Simulation summary

We ran PBEsol ΔSCF on r2SCAN+rVV10 geometries on a C atom (in a molecule with no bond to the surface; bonded to 2 H and 2 C) of intact adsorbed Si(nPr)(OMe)3 on amorphous SiO2 with a surface Si-CH3 density of 4.1 nm⁻² (adsorbed at a surface density of 0.69 × 10¹⁴ per cm²) (remark: not checked against measurements; one small patch, and a learned potential made the glass) and found that its core-level C 1s binding-energy shift (relative to C bonded to 2 H and 2 C in gaseous Si(nPr)(OMe)3) is -1.02 eV.